First-principles data

ScTi7As8 (Cm)
functional: PET-MAD-S 1.6 (machine-learned potential)
modulus of rigidity (Hill average): 73.07 GPa
Young's modulus (Voigt–Reuss–Hill average): 178.5 GPa
maximum zone-centre phonon frequency ω_max of the modelled cell: 292.9 1/cm
mixing enthalpy with respect to P63/mmc ScAs and P63/mmc TiAs: 13.13 meV atom⁻¹
Hill-averaged Poisson ratio: 0.222
longitudinal sound velocity v_l (polycrystalline): 5.966 km s⁻¹